Compound	Symmetry	Case	Theory	Remark	Result
Ga2AlAs3	I-4m2	germanium on the aluminum site (GeAl), substituted fraction x = 1/5	PET-MAD-S 1.6 (machine-learned potential)	-	substitution energy 1.3 eV
Cd3HgS4	Cm	-	r2SCAN+D4	-	hole mass (harmonic mean over directions) 0.315 m_e
Sn5PbS4Se2	Amm2	-	PBEsol	-	mean distance from Sn to its 6 nearest neighbours 2.917 Å
HfSiSe	P4/nmm	(100) surface, 3.6 Å film	HSE06	-	calculated smallest direct gap 0.505 eV
Zr3CN	R3c	neutral carbon-site vacancy (VC), cell size N_atoms = 30	PBE	-	density of states within about 0.4 eV of the Fermi level 0.650 states/eV per atom
PdNiSi2	Pmn21	(010) surface, 10.7 Å film	PBE	-	work function 4.6 eV
Ta2AsP	Imm2	-	r2SCAN	-	density of states within about 0.2 eV of the Fermi level 0.129 states/eV per atom
lanthanum yttrium oxide	C2/m	neutral yttrium on the lanthanum site (YLa), 30 atoms per supercell, pure elements as reference	PBE	doubtful: it includes the strain energy of another functional's geometry	defect formation energy -0.5 eV
CoNi2Si6	P-3m1	-	r2SCAN	-	density of states within about 0.4 eV of the Fermi level 0.170 states/eV per atom
YSc5N6	C2/m	-	r2SCAN+rVV10	-	volume 12 Å³/atom
rhombohedral bismuth	R-3m	-	RPBE+SOC	doubtful	density of states within about 0.4 eV of the Fermi level 0.211 states/eV per atom
NbMoS4	Cm	-	PBE+D3(BJ)	-	volume 18 Å³/atom
Ge3Si	R3m	indium on the germanium site (InGe) (next to 4 Ge), substituted fraction x = 1/21	WC	doubtful: it includes the strain energy of another functional's geometry	substitution energy 0.8 eV
(1 0 0) BaCdSbF surface	P4/nmm	9.1 Å thin film	r2SCAN	-	ionization energy 3.2 eV
CrCo2Al	Fm-3m	(110) surface, 4.0 Å film	PBEsol	-	mean distance to the nearest neighbour 2.284 Å; distance between the film's outermost nuclei 2.534 Å; shortest distance between two atoms 2.217 Å
layered LiTiO2	R-3m	bismuth on the titanium site (BiTi), 25% Bi-doped	LDA	-	density of states within about 0.4 eV of the Fermi level 0.476 states/eV per atom
Sr5Si3	I4/mcm	neutral silicon-site vacancy (VSi) (8-fold site), cell size N_atoms = 32	LAK	-	density of states within about 0.4 eV of the Fermi level 0.395 states/eV per atom
(10-10) MnNiTe2 surface	P-3m1	10.4 Å thin film	PBEsol	-	surface energy 0.5 J/m2
HfVS4	P2/m	sheet, 2 layers	PBE+D3(BJ)	-	net moment 0.2 μB/atom
ScInN2	R-3m	(11-20) surface, 6.5 Å film	PBEsol	-	mean distance to the nearest neighbour 2.119 Å; distance between the film's outermost nuclei 4.749 Å; shortest distance between two atoms 2.064 Å
(1 0 0) C54-titanium disilicide surface	-	7.2 Å thin film	PBE	-	density of states within about 0.2 eV of the Fermi level 0.646 states/eV per atom
LaGeSi	I-4m2	-	PBE	-	lowest optical phonon at the zone centre (negative if imaginary) 86.57 cm⁻¹
GaScIn2O6	R3	-	PBEsol	-	volume 12 Å³/atom
ScNbAlGaSb2	Cm	-	r2SCAN	doubtful: it includes the strain energy of another functional's geometry	energy of formation -0.3 eV/atom